Simulation summary

PBEsol+DMFT gives Cr2Fe5 (space group I4/mmm) a maximum dynamically screened moment of a d shell in the paramagnetic state of 1.799 Bohr magnetons and a maximum instantaneous local moment of a d shell of 2.344 Bohr magnetons. vdW-DF2 predicts that the point defect In(Sc)[0] in Sc3FeIn3Ge2 (space group P31m) (27-atom host supercell, chemical potentials taken from the elemental phases) (remark: doubtful: it includes the strain energy of another functional's geometry) has a formation energy E_f of 2.6 eV. hybrid DFT (HSE06) gives V3Se4 (space group C2/m) (remark: not the ground state) a density of states within about 0.2 eV of the Fermi energy of 0.135 states/eV per atom, a spin polarization ratio near the Fermi energy of 17.43 % and a largest atomic spin magnetic moment of 2.110 Bohr magnetons. r2SCAN+D3(BJ) predicts that dehydroxylated pyrophyllite (Al2Si4O11) (space group P-1) has a calculated VBM–CBM gap of 5.0 eV. DFT (r2SCAN) predicts that the point defect As(Co) in C15 TiCo2 (1 of 16 replaced) has an a of 6.607 Å, an average distance from the dopant site to its 6 nearest neighbors of 2.352 Å and a relative change in volume per atom of 1.279 %. PET-OMat-S (machine-learned potential) predicts that the point defect Se(P) in U2PN2 (space group P-3m1) (1 of 6 replaced) has a substitution energy E_sub of -0.4 eV. WC predicts that Ba2MoWO6 (space group Fm-3m) (remark: doubtful: it includes the strain energy of another functional's geometry) has a formation energy of -2.5 eV per atom. SOGGA gives a (0 1 0)-oriented TiCo6Al5 surface (space group Cmmm) (6.0 Å slab) a work function of 4.9 eV. rev-vdW-DF2 gives the point defect Nb(Ti) in CdI2-type TiTe2 (1 of 9 replaced) a substitution energy E_sub of 1.0 eV. DFT (r2SCAN) gives a nanosheet of HfTiSSe3 (space group Pm) (3-layer) an E_vac − E_CBM of 5.5 eV. hybrid DFT (HSE06) gives TaCoNiAl (space group F-43m) (remark: doubtful: it includes the strain energy of another functional's geometry) a formation energy of -0.3 eV per atom. DFT (LDA) gives the (111) surface of Ti3Sb (space group Pm-3m) (9.5 Å film) (remark: doubtful: it includes the strain energy of another functional's geometry) a surface energy γ of 1.5 J m-2. hybrid DFT (HSE06) gives the point defect Al(Sn) in La4Sn3 (space group I-43d) (1 of 12 replaced) a density of states within about 0.4 eV of the Fermi energy of 0.423 states/eV per atom. hybrid DFT (HSE06) gives a slab model of the (100) surface of LaIr2Al2 (film thickness ~8 Å, plane indexed on the ordered lattice, Cd replacing the outermost Al atoms) a calculated VBM–CBM gap of 0.0 eV. HSE06+D3(BJ) gives the point defect As(Se) (site 6 of 7) in Hf4Se7Te (space group P3m1) (1 of 21 replaced) a density of states within about 0.4 eV of the Fermi energy of 0.119 states/eV per atom. DFT (LDA) predicts that Li8Be4Sn3Ge (space group P-43m) has a formation energy of -0.2 eV per atom.